DFT results

Compound  Symmetry  Functional  Bulk modulus [GPa]
A15 Nb₃Te  -  r2SCAN+rVV10  181
Ca2Pt2Ag  Immm  DFT-r2SCAN  86
ScGaN₂  Pmc2₁  DFT-r2SCAN  161
η6-Cu₅Sn₄  -  DFT-r2SCAN  95
W3Re  Fm-3m  DFT-r2SCAN  338
CsIr₂O₆  Fd3̄m  DFT-PBEsol  135
Li2Cu3Ge  R-3m  r2SCAN+rVV10  86
Mg₅Al₇O₁₆  P2/m  DFT-r2SCAN  188